- AlSb (aluminum antimonide): LDA computed energy band gap 1.17 eV; vs experimental value: band gap 1.6 eV (sphalerite, 298 K)